Computed values

amorphous quaternary In-Al-Zn-O oxide, In:Al:Zn = 3:1:2 by atom count | HSE (remark: a learned potential made the glass; not checked against measurements) | In weight in the highest occupied state: 3 % | Al weight in the highest occupied state: 0 % | Zn weight in the highest occupied state: 12 % | O weight in the highest occupied state: 85 %
amorphous In-Ga-Zn oxide (In:Ga:Zn = 1:3:2) | HSE (remark: a learned potential made the glass) | In weight in the highest occupied state: 1 % | Ga weight in the highest occupied state: 1 % | Zn weight in the highest occupied state: 12 % | O weight in the highest occupied state: 85 %